nickel gallium carbide Ni3GaC (space group R-3m, no. 166)
functional: r2SCAN+rVV10
DOS near E_F (about ±0.4 eV): 0.477 states/eV per atom

Y-Nb-Pd compound YNb2Pd9 (space group P4/mmm, no. 123), neutral Nb on the Pd site (site 3 of 4), 24-atom cell, from the pure elements
functional: r2SCAN+D3(BJ)
formation energy E_f: -0.01 eV

ordered Rb0.5Na2.5As (space group Immm, no. 71), neutral As vacancy, 32-atom cell
functional: hybrid DFT (HSE06)
highest spin magnetic moment among all atomic sites: 0.020 μ_B

ordered Ga0.75Al0.25Sb (space group Amm2, no. 38)
functional: DFT (r2SCAN)
formation energy per atom: -0.23 eV/atom

Si-III, substitutional W dopant, 1 in 64
functional: SCAN+rVV10
remark: doubtful: it includes the strain energy of another functional's geometry
substitution energy E_sub: 2.90 eV

GaAl4P4As (space group I-4)
functional: DFT-LDA
calculated widest band gap in the vicinity of the Fermi level: 1.494 eV
calculated electronic gap between occupied and empty levels: 1.494 eV

Ti-Nb-Ga compound TiNb2Ga2 (space group P4/mbm, no. 127)
functional: DFT (PBEsol)
incompressibility: 165 GPa

ZrPd4Al3 (space group R-3m)
functional: DFT (r2SCAN)
DOS near E_F (about ±0.2 eV): 0.540 states/eV per atom

sodium gold zirconium telluride NaAu3ZrTe4 (space group P-43m, no. 215), neutral Na vacancy, 36-atom cell, from the pure elements
functional: DFT (PBEsol)
remark: doubtful
formation energy E_f: 1.24 eV

MnAu3 (space group I4/mmm), (100) surface, 4.0 Å film
functional: PET-OMat-S (machine-learned potential)
surface energy: 0.97 J/m^2

TlMnAlF6 (space group P312), neutral Tl interstitial, 27-atom cell
functional: r2SCAN+rVV10
M_tot per cell: 16 μ_B
highest spin magnetic moment among all atomic sites: 4.426 μ_B

hafnium molybdenum silicide Hf5MoSi4 (space group P4/m, no. 83)
functional: MS1
DOS near E_F (about ±0.4 eV): 0.453 states/eV per atom

hafnium gold sulfide Hf4AuS8 (space group F-43m, no. 216), (001) surface plane, 15.6 Å film
functional: hybrid DFT (HSE06)
DOS near E_F (about ±0.2 eV): 0.263 states/eV per atom

Cu-Al compound Cu5Al (space group P-62m, no. 189), (10-10) surface plane, 11.5 Å film
functional: DFT (PBEsol)
surface energy: 1.92 J/m^2

Ir-Rh compound IrRh3 (space group Pmmm, no. 47), (110) surface plane, 10.9 Å film
functional: WC
electron work function: 5.39 eV

Ta4Mo5 (space group I4/mmm), (110) surface, 20.3 Å film
functional: hybrid DFT (HSE06)
electron work function: 4.77 eV